crystal	symmetry	functional	remark	result
RbAgH3	I4/mmm	HSE06	-	C13 8.11 GPa; C33 25.41 GPa; C44 11.58 GPa; ν_VRH 0.196; speed of sound (longitudinal, polycrystalline) 2.550 km s⁻¹; polycrystalline transverse sound velocity 1.568 km s⁻¹
SrCa₂P₂	P3̄m1	LDA	-	C13 35.00 GPa; C33 50.76 GPa; C44 37.81 GPa; ν_VRH 0.275; speed of sound (longitudinal, polycrystalline) 5.313 km s⁻¹; polycrystalline transverse sound velocity 2.962 km s⁻¹
Cu₂IrZn	P4/mmm	PBEsol	-	C13 171.0 GPa; C33 261.2 GPa; C44 116.7 GPa; ν_VRH 0.336; speed of sound (longitudinal, polycrystalline) 4.870 km s⁻¹; polycrystalline transverse sound velocity 2.421 km s⁻¹
SrAg₂Se₂	P3̄m1	PBEsol	-	C13 39.48 GPa; C33 86.40 GPa; C44 10.24 GPa; ν_VRH 0.363; speed of sound (longitudinal, polycrystalline) 3.520 km s⁻¹; polycrystalline transverse sound velocity 1.631 km s⁻¹
TiRuGe	P-6m2	PBEsol	-	C13 96.49 GPa; C33 268.8 GPa; C44 22.93 GPa; unscreened plasma energy averaged over polarisation directions 5.020 eV; ħω_p,ab 4.989 eV; Drude ħω_p (c-axis component) 5.083 eV
ordered Ti₀.₅Hf₀.₅Ir	P4/mmm	PBEsol	-	C13 179.9 GPa; C33 385.9 GPa; C44 78.98 GPa; unscreened plasma energy averaged over polarisation directions 5.254 eV; ħω_p,ab 5.076 eV; Drude ħω_p (c-axis component) 5.593 eV
CdAl4P4Se	R3m	PBEsol	-	C13 45.96 GPa; C33 154.3 GPa; C44 31.08 GPa; ν_VRH 0.296; speed of sound (longitudinal, polycrystalline) 6.300 km s⁻¹; polycrystalline transverse sound velocity 3.389 km s⁻¹
ZrAgAl₂	P4/mmm	PBEsol	-	C13 82.98 GPa; C33 169.6 GPa; C44 79.68 GPa; ν_VRH 0.263; speed of sound (longitudinal, polycrystalline) 5.758 km s⁻¹; polycrystalline transverse sound velocity 3.263 km s⁻¹
La₅YO₉	P31m	PBEsol	-	C13 88.47 GPa; C33 140.0 GPa; C44 65.56 GPa; ν_VRH 0.346; speed of sound (longitudinal, polycrystalline) 5.282 km s⁻¹; polycrystalline transverse sound velocity 2.565 km s⁻¹
CeTeH	P6₃/mmc	PBEsol	-	C13 38.65 GPa; C33 121.8 GPa; C44 57.89 GPa; max. atomic spin moment ms 0.830 μ_B; ν_VRH 0.200; speed of sound (longitudinal, polycrystalline) 4.275 km s⁻¹
zinc silicon nitride (ZnSiN₂)	R3m	PBEsol	-	C13 95.78 GPa; C33 368.9 GPa; C44 77.09 GPa; ν_VRH 0.285; speed of sound (longitudinal, polycrystalline) 8.001 km s⁻¹; polycrystalline transverse sound velocity 4.388 km s⁻¹
LaScSbTe	R3m	PBEsol	-	C13 51.58 GPa; C33 90.21 GPa; C44 52.22 GPa; unscreened plasma energy averaged over polarisation directions 3.888 eV; ħω_p,ab 3.750 eV; Drude ħω_p (c-axis component) 4.150 eV
MoIr	P4/mmm	r2SCAN	-	C13 227.8 GPa; C33 562.8 GPa; C44 232.4 GPa; ν_VRH 0.260; speed of sound (longitudinal, polycrystalline) 6.040 km s⁻¹; polycrystalline transverse sound velocity 3.439 km s⁻¹
V2Pd5Pt	I4/mmm	PBEsol	not the ground state	C13 176.4 GPa; C33 314.4 GPa; C44 134.4 GPa; max. atomic spin moment ms 1.312 μ_B; ν_VRH 0.304; speed of sound (longitudinal, polycrystalline) 5.432 km s⁻¹
CdInPSe	R3m	PBEsol	-	C13 37.86 GPa; C33 105.0 GPa; C44 19.63 GPa; ν_VRH 0.326; speed of sound (longitudinal, polycrystalline) 4.138 km s⁻¹; polycrystalline transverse sound velocity 2.103 km s⁻¹
LuAlWO₆	P312	PBEsol	-	C13 110.6 GPa; C33 214.2 GPa; C44 89.05 GPa; ν_VRH 0.289; speed of sound (longitudinal, polycrystalline) 6.044 km s⁻¹; polycrystalline transverse sound velocity 3.294 km s⁻¹
K₄CdAs₂	R3̄m	PBEsol	-	C13 7.50 GPa; C33 38.48 GPa; C44 4.93 GPa; ν_VRH 0.290; speed of sound (longitudinal, polycrystalline) 3.158 km s⁻¹; polycrystalline transverse sound velocity 1.718 km s⁻¹
ZrAuZn2	P4/mmm	PBEsol	-	C13 101.6 GPa; C33 145.3 GPa; C44 67.21 GPa; unscreened plasma energy averaged over polarisation directions 5.734 eV; ħω_p,ab 6.353 eV; Drude ħω_p (c-axis component) 4.236 eV
ordered Ga₀.₄Al₀.₆As₀.₈P₀.₂	R3m	PBEsol	-	C13 37.38 GPa; C33 146.4 GPa; C44 37.29 GPa; ν_VRH 0.260; empirical-model Hv 6.388 GPa; speed of sound (longitudinal, polycrystalline) 5.631 km s⁻¹
Cd₂HgBe₂Se₅	R3m	PBEsol	-	C13 40.79 GPa; C33 131.0 GPa; C44 17.75 GPa; ν_VRH 0.341; speed of sound (longitudinal, polycrystalline) 3.748 km s⁻¹; polycrystalline transverse sound velocity 1.843 km s⁻¹
NaHgBiS4	I-4	PBEsol	-	C13 11.52 GPa; C33 14.04 GPa; C44 2.11 GPa; ν_VRH 0.432; speed of sound (longitudinal, polycrystalline) 1.844 km s⁻¹
LiK2BiBr6	R3	PBEsol	-	C13 12.44 GPa; C33 18.71 GPa; C44 5.36 GPa; ν_VRH 0.363; speed of sound (longitudinal, polycrystalline) 2.465 km s⁻¹; polycrystalline transverse sound velocity 1.142 km s⁻¹
MgZrGa₂	P4/mmm	PBEsol	-	C13 61.60 GPa; C33 184.3 GPa; C44 67.54 GPa; ν_VRH 0.221; speed of sound (longitudinal, polycrystalline) 5.447 km s⁻¹; polycrystalline transverse sound velocity 3.259 km s⁻¹
NaYSSe	R3m	HISS	-	C13 22.31 GPa; C33 65.87 GPa; C44 23.86 GPa; ν_VRH 0.230; speed of sound (longitudinal, polycrystalline) 4.719 km s⁻¹; polycrystalline transverse sound velocity 2.793 km s⁻¹